At the HSE06 level, Hf2GeTiO8 (Cmmm, #65) shows a calculated band-gap energy of 3.42 eV.
At the PBEsol level, Ca2PtAuN (P4/mmm, #123) (lattice fixed to that of Ca2NiAuN) shows a phonon-limited basal-plane resistivity at 300 K of 16.39 micro-ohm cm, a phonon-limited electrical resistivity ρc at 300 K of 5.107 micro-ohm cm, an electron-phonon coupling parameter of 0.256 and an electron mean free path at 300 K of 14.54 nm.
At the mBEEF level, WCuAl (P3_112, #151) shows a density of states N(E) averaged over approximately EF ± 0.2 eV of 0.573 states/eV per atom.
According to r2SCAN, Eu2FeH6 (Fm-3m, #225) (+1% biaxial strain in (001), no Poisson relaxation) has a highest spin magnetic moment among all atomic sites of 6.807 Bohr magnetons, an energy difference ΔE with respect to the unstrained lattice of 0.972 meV atom⁻¹ and an average of the two in-plane principal stresses (tension taken as positive) of 1.430 GPa.
At the HSE06 level, Be2CdZn2S5 (R3m, #160) (P = 16 GPa) shows a calculated band-gap energy of 2.87 eV.
At the r2SCAN level, NaRhTe2 (R-3m, #166) shows a calculated minimum direct band gap of 0.909 eV.
According to AM05, Nb3Ga2 (P4/mbm) has a calculated band-gap energy of 0.00 eV.
According to HISS, Ag2SiS3 (Cc, #9) has an incompressibility of 56 GPa.